Computed values

FeCd3Se4 (P-42m) | MACE-MPA-0 (machine-learned potential) | elastic Debye temperature θD: 156.5 K
LuBiO4 (P2/c) | PBEsol | elastic Debye temperature θD: 241.7 K